Calculated properties

## GaIn3Se3S (space group P3m1), -1.2% biaxial strain in the (0001) plane
HSE06@PBE results
calculated direct band gap: 1.297 eV